Computed values

When K2ScSbTeS3 in Pm is calculated with DFT (r2SCAN), the highest zone-centre vibration of the computed cell is 283.2 cm⁻¹ and the energy of mixing from K2ScSbTe4 and K2ScSbS4 in the P2/m structure is 40.10 meV/atom.